Computed values

[HSE06] Ga4In2As3Sb3 (space group P31m, no. 157): calculated max. energy gap near EF = 0.290 eV, calculated HOMO-LUMO energy gap ΔEHL = 0.290 eV
[sX-LDA] SnCdNaKS4 (space group I-4, no. 82), (100) slab, 17.4 Å thick film: calculated direct band gap = 2.428 eV
[r2SCAN] Ga4In3AsSb6 (space group Cm, no. 8), neutral indium-on-antimony antisite defect (site 3 of 6), relative to the pure elements, supercell of 42 atoms (remark: doubtful): ΔEf = 1.39 eV
[MACE-MPA-0+D3(BJ) (machine-learned potential)] hexagonal LaBr3, (0001) slab, 6.7 Å thick film: surface energy σ = 0.49 J m⁻²